Within HSE06 + transition-state theory with a kT/h prefactor, O-vacancy defect near the interface of an amorphous SiO2 film on amorphous InGaZnO4 (model #2) (1.2 Å into the amorphous InGaZnO4 from interface 1, total charge +1, reaction: H in the O vacancy → the vacancy + H on a nearby anion) (remark: one path at one site in one model; the products have a lower arrangement; not checked against measurements) is found to have a zero-point-corrected log10 of the reverse reaction rate in s⁻¹ at 125 °C of 6.2 and a zero-point-corrected log10 of the reverse reaction rate in s⁻¹ at 400 °C of 9.2.
Within B3LYP-D4/C-PCM, the intermediate in the aqueous cleavage of the Ga-O bond of Ga(OH)2(H2O)-OIn(OH)2(H2O) (a cluster model of an oxide of In, Ga, Zn or Sn, such as IGZO or ITO) by F⁻ (3 further explicit waters, etchant at 1 mol/L, a path on which the metal first binds the new group; at this point: with the bond whole and a new group other than water on the metal) is found to have a length of the Ga–O bond to the leaving group of 1.913 Å, an interatomic distance between Ga and F in the new bond of 1.935 Å and an entering group–reaction centre–leaving group bond angle of 93 degrees.
gaseous Ir(MeCp)(CO)⁻ (doublet, anion of: carbonyl(methylcyclopentadienyl)iridium) was studied in ωB97X-D3(BJ), where its minimum Ir–C distance between central atom and ligand equals 1.801 Å, its max. central atom-ligand distance d(Ir-C) equals 2.331 Å and its C-Ir-MeCp angle equals 153 degrees.
Ti-alloyed polar Pca2₁ ZrO2 with Ti on 12.5% of cation sites (one Zr28Ti4O64 quasi-random supercell as a single-domain (001) film, equibiaxial strain of -2%, Voigt axes set with 1 on the long axis and 3 on the polarization vector counted from the fluorite structure) was studied in LDA (remark: not checked against measurements), where its e33 equals -1.15 C/m², its e31 equals -0.88 C/m², its e32 equals -2.06 C/m², its e15 equals -0.09 C/m² and its e24 equals 1.04 C/m².
Within r2SCAN+rVV10, the reaction H* + H* → H2(g) (recombinative desorption) at the two atoms of one dimer (Si-H and Si-H) on H-covered Si0.75Ge0.25(001)-2×1 (2.41 nm² cell) (remark: one random arrangement of the alloy) is found to have a transition-state interatomic distance of the H–H bond made in the reaction of 0.96 Å, a TS bond length of the shorter of the two Si–H bonds that are cleaved of 1.69 Å, a transition-state interatomic distance of the Si–H bond broken in the reaction, larger of two values of 2.12 Å and a lower bound on the size of the imaginary frequency along the reaction coordinate at the TS of 845 1/cm.
The reaction Y* + F* + Al(CH3)3(g) → Y(CH3)* + AlF(CH3)2(g) at a top Y atom (originally bonded to 3 O and 3 F) on fluorinated bixbyite Y2O3(111), with 3.1 F per nm² (1.94 nm² cell) was studied in RPBE//r2SCAN+rVV10 (remark: not checked against measurements), where its energy change on ligand uptake equals 1.03 eV.
The reaction SiHCl3(g) → SiHCl2* + Cl* (dissociative adsorption) at two neighbouring top atoms (bare C and bare C) on otherwise H-covered 4H-SiC(000-1) (0.98 nm² cell) was studied in r2SCAN+rVV10 (remark: not checked against measurements), where its ΔE_ads before reaction (negative if bound) equals -0.39 eV and its reaction energy relative to the separated reactants equals -2.72 eV.
Within transition-state theory on r2SCAN+rVV10, the reaction CH3* + H* → CH4(g) (recombinative desorption) at two neighbouring top atoms (Ga-CH3 and Ga-H) on otherwise H-covered GaN(0001) surface at +1.5% biaxial in-plane strain (3/4 ML H, 1.08 nm² supercell) (remark: this method missed its lab check on barriers) is found to have a log10 of the rate constant in s⁻¹ at 700 °C of 0.0, a log10 of the rate constant in s⁻¹ at 900 °C of 2.2 and a log10 of the rate constant in s⁻¹ at 1100 °C of 3.8.